Simulation summary

| Formula | Symmetry | Case | Method | Remark | Result |
|---|---|---|---|---|---|
| gas-phase dissociative electron attachment e⁻ + BCl2(OPh) → BCl2⁻ + OPh | - | - | r2SCAN-D4//ωB97X-D3(BJ) | not checked against measurements | thermochemical threshold energy at 0 K 3.49 eV |
| elementary step *Al(CH3)3Cl + *RuCl3 → *Al(CH3)2Cl + *Ru(CH3)Cl3 on the Ru(0001) surface | - | - | RPBE//rev-vdW-DF2 | a bond is so stretched that an adsorbate may be little more than its pieces; the barrier may be far too high, as the path may not begin at the reactant's lowest pose; the path may not begin at the reactant's pose; only an estimate, as no saddle converged | activation barrier from the separately adsorbed reactants 1.34 eV |
| rock salt ZnO with uncompensated vacancies on 6.25% of the O sites | - | variable-cell relaxation to zero stress, Zn48O45 supercell | LDA | not checked against measurements; an electronic state is unsure | lattice constant a 4.203 Å |
| dimerized Ge(100)-(2×1) slab with one Ge–OH and one Ge–H bond per dimer (all Ge–OH on the same side of the row) | - | band of the umbrella of CH3 bonded to Si (3 modes per cell) at the reacting site after the step O-H* + SiMe3(NMe2) → O-SiMe3* + HNMe2, 1.3 nm² surface cell | r2SCAN+rVV10 | not checked against measurements; this method's intensities are noisy on Si and Ge, and weak ones by twofold or more; the product may have lower forms | infrared intensity (per cell, field normal to the surface) 24 km/mol |
| CF3COOH on bare θ-phase TaN(0001) terminating in Ta | - | associative (non-dissociative) adsorption at 1.12 nm⁻² | rev-vdW-DF2 | the surface is metastable, as it has a lower form; at best metastable, as a reacted form is lower in r2SCAN+rVV10 | shortest bond from adsorbate C to surface Ta 2.19 Å |
| monoclinic ZrO2 | P21/c | P on O's site, on the 4e site with 3 Zr + 1 O neighbours at a mean 2.21 Å | G₀W₀@r2SCAN + r2SCAN relaxation energies | an unsure finite-size correction; the host's gap may be too narrow; not converged with the cell's size; not checked against measurements | transition level above valence band (+5/+3) 2.65 eV |
| a-InGaZnO4 obtained at a quenching rate of 270 K ps⁻¹ | - | In atom (with a share of the trapped electrons; neighbours O at 2.10, 2.20, 2.36 and 2.37 Å; nearest metal Ga at 2.64 Å; 2.53 Å from the defect) at interstitial H (charge -1; as a hydroxyl; nearest metals Zn at 2.4 Å, Zn at 2.4 Å, In at 2.5 Å, Ga at 2.6 Å and In at 2.6 Å) | r2SCAN ΔSCF | not checked against measurements; a learned potential made the glass; metals trap two of the electrons, and in HSE06 such forms are almost never as stable as charge +1; without the cell's charged background, about 0.2 eV higher per unit of positive charge | core-level In 3d binding-energy shift (relative to its element's mean in the defect-free film) -0.21 eV |
| an adlayer of atomic N on Si-terminated ZrSi2(021) (axes c < a < b) | - | 0.92 nm² cell | optB88-vdW//rev-vdW-DF2 | not checked against measurements | mean formation energy per adsorbate (1.1 per nm², against N2(g)) -1.26 eV; mean formation energy per adsorbate (4.4 per nm², against N2(g)) -1.15 eV |
| amorphous In-Zn oxide (In:Zn = 1:3) | - | In atom (with a share of the trapped electrons; neighbours O at 2.12, 2.14, 2.27 and 2.38 Å; nearest metal Zn at 2.61 Å; 5.52 Å from the defect) at interstitial H (charge -1; as a hydroxyl; nearest metals In at 2.3 Å, Zn at 2.4 Å, Zn at 2.6 Å, In at 2.7 Å and Zn at 2.7 Å) | HSE06 on r2SCAN geometries | such values missed their lab check, which had only other elements; a learned potential made the glass; it may ionize in a larger cell; metals trap two of the electrons, and in HSE06 such forms are almost never as stable as charge +1 | quadrupole coupling C_Q of ¹¹⁵In -247 MHz; field-gradient asymmetry η 0.62 |
| BO adsorbate on Si-terminated RhSi(011) with the MnP structure (lattice axes b < a < c) | - | - | RPBE//rev-vdW-DF2 | the same calculation in rev-vdW-DF2 missed its lab check | formation energy (against BH3(g), H2O(g) and H2(g)) -1.60 eV |
| the aqueous cleavage of the Si-N bond of Si(NH2)3-NHBH2 (a cluster model of SiBN) by HF | - | 3 further explicit waters, etchant at 1 mol/L, associative path | ωB97M-V/SMD//B3LYP-D4 | this method missed its lab check; probably overstates the barrier, as another protonated group would leave first; ωB97M-V's Si-N barriers are far below those from measured etch rates | gas-phase electronic part of the Gibbs energy barrier at 25 °C 52.5 kJ/mol; continuum solvation part of the Gibbs energy barrier at 25 °C 46.1 kJ/mol; zero-point part of the Gibbs energy barrier at 25 °C -9.0 kJ/mol; thermal enthalpy part of the Gibbs energy barrier at 25 °C -3.3 kJ/mol; entropic (-TΔS) part of the Gibbs energy barrier at 25 °C 8.0 kJ/mol |
| silicon | - | substitutional germanium next to a nitrogen interstitial, charge -1, atom: Ge with 4 Si at 2.38 to 2.40 Å, part of the defect | HSE06 ΔSCF on r2SCAN geometries | such values missed their lab check; one k-point can split like atoms by about 0.3 eV | core-level Ge 2p binding-energy shift (relative to Ge on Si's site at charge 0) -0.47 eV |